Simulation summary

| Crystal | Space group | Case | Functional | Remark | Result |
|---|---|---|---|---|---|
| gas-phase dissociation TaCl4(StBu)⁻ → TaCl4 + StBu⁻ | - | - | ωB97M-V//ωB97X-D3(BJ) | not checked against measurements | ΔE<sub>diss</sub>(0 K) 3.22 eV |
| hydroxylated monoclinic HfO2(-111), with 2.3 terminal OH and 2.3 bridging OH per nm² | - | N atom (in C6H18N3Zr; bonded to 2 C and Zr, and to Hf of the surface; one of 2 alike) of reacted Zr(NMe2)4 (split into C6H18N3Zr (on Hf and O) and C2H7N (with H from the slab, with no bond to the surface)), coverage 0.76 per nm² | HSE06 ΔSCF on r²SCAN+rVV10 geometries | its lab check passed, but had no case like this; other products may be lower | N 1s XPS binding energy referred to the vacuum level of the surface before adsorption and calibrated to a single measured peak 403.11 eV |
| clean (0001) facet of Ru | - | reaction RuO4 → RuO3* + O* at a full inhibitor layer of butyl(dimethylamino)dimethylsilane (bound by SiMe2(nBu)(NMe2) → SiC8H20N* + ½ H2; 1.9 per nm²), 1.57 nm² cell, gas at 10 Pa | transition-state theory on r²SCAN+rVV10 | not checked against measurements; an unconfirmed saddle; the inhibitors move aside, over an unknown barrier; with estimated vibrations | log10(k<sub>rev</sub>/s⁻¹) at 250 °C 10.4; log10 of the reactive uptake coefficient at 250 °C 0.0 |
| gaseous InCl2(StBu)⁺ | - | doublet, cation of: (tert-butanethiolato)dichloroindium | ωB97X-D3(BJ) | - | zero-point vibrational energy (ZPVE) 3.428 eV |
| monoclinic ZrO2 | P21/c | interstitial H, net spin 1 μB at charge 0 and 0 μB at charge -1, in a metastable form at charge 0 | DFT (r2SCAN) | one charge is never the lowest (negative U); such barriers missed their lab check, and real ones can be far lower | height of the crossing point above the initial-state minimum in the configuration coordinate diagram, electron capture at q = 0 0.03 eV; Marcus barrier for electron capture in charge state 0 0.06 eV |
| Lu3Ni6Si2 | Im-3m | r2SCAN structure | r²SCAN with spin–orbit coupling + Boltzmann transport with a constant mean free path | the same calculation in r2SCAN missed its lab check | effective carrier density derived from the magnitude of the averaged Hall coefficient at 295 K 0.449 ×10²² cm⁻³; μ<sub>H</sub>/λ at 295 K (mean free path λ in nm) 2.53 cm²/Vs |
| low-density amorphous structure of InGaZnO<sub>4</sub> at 5.24 grams per cubic centimetre | - | Ga atom (bonded to 4 O; 2.61 Å from the defect) at interstitial H (charge -1; as a hydroxyl; nearest metals Ga at 2.4 Å, Zn at 2.5 Å, Ga at 2.6 Å, Zn at 2.6 Å and Zn at 3.0 Å) | LAK on r²SCAN geometries | such values missed their lab check; a learned potential made the glass; metals trap two of the electrons, and in HSE06 such forms are almost never as stable as charge +1; includes a lasting rearrangement of the glass | ⁷¹Ga C_Q 19.6 MHz |
| decomposition of surface-bound Cu(CH<sub>3</sub>C(O)CHC(CH<sub>2</sub>)O)(P(CH<sub>3</sub>)<sub>3</sub>) to adsorbed Cu(P(CH<sub>3</sub>)<sub>3</sub>) and CH<sub>3</sub>C(O)CHC(CH<sub>2</sub>)O fragments on the copper (111) surface | - | - | rev-vdW-DF2 | - | length of the breaking Cu-O bond in the transition state 3.11 angstrom; ν‡ (magnitude of the imaginary frequency, fixed slab) 28 cm-1; net QTAIM charge on the adsorbate in the transition state -0.68 e; ZPE difference between transition state and initial state -0.01 eV |
| an isolated pair of neutral Be and Al atoms | - | lowest electronic state found, head-on collision, by centre-of-mass energy | scalar-relativistic ωB97M-V | not checked against measurements | closest-approach distance at 1000 eV 0.2298 angstrom; closest-approach distance at 3000 eV 0.1223 angstrom |
| amorphous In-Ga-Zn-O (In:Ga:Zn = 2:1:2) | - | O atom (neighbours Ga at 1.96 Å (which has 4 O), Ga at 1.97 Å (5 O), In at 2.43 Å (6 O), In at 2.44 Å (7 O); 2.55 Å from the defect) at interstitial H (charge -1; as H on metal; nearest metals Ga at 1.7 Å, In at 1.9 Å, In at 3.0 Å, Ga at 3.0 Å and In at 3.2 Å) | HSE06 on r²SCAN geometries | such values missed their lab check; a learned potential made the glass; usually not the lowest form at this charge | oxygen-17 quadrupolar coupling C_Q -3.02 MHz; asymmetry η<sub>Q</sub> of the quadrupole coupling tensor 0.63 |
| ferroelectric t-BaTiO<sub>3</sub>(001) (P4mm) between (001)-oriented platinum plates with no voltage across them | - | 16 cation planes thick, ending in TiO2 below and BaO above, fcc Pt strained to fit the film, abrupt single-domain model, polarized toward the top interface | TASK on r²SCAN+rVV10 geometries | the same calculation in HSE06 missed its lab check | conduction-band offset from the electrode Fermi level (P away from the interface) 0.63 eV; E<sub>C</sub> − E<sub>F</sub> at the interface that the polarisation points towards 1.28 eV; hole barrier Φ<sub>h</sub> at the interface with negative bound polarization charge 2.01 eV; E<sub>F</sub> − E<sub>V</sub> at the interface that the polarisation points towards 1.35 eV |
| substitutionally doped 2H-MoS<sub>2</sub> (P63/mmc, As on S, site fraction 6.25%, N_As = 2.3×10²¹ cm⁻³) | - | bulk layered crystal, periodic array of neutral dopants, at the undoped r2SCAN+rVV10 lattice, site symmetry 3m | r²SCAN+rVV10 | not checked against measurements | average bond length around As 2.528 angstrom; magnitude of the As off-centring from the lattice site 0.18 angstrom; mean bond distance between the atom to be replaced and its first neighbours in the perfect host crystal 2.405 angstrom |